We ran hybrid DFT (HSE06) on AlB2-type NbB2 [P6/mmm] and found that its density of states within about 0.4 eV of the Fermi level is 0.289 states/eV per atom.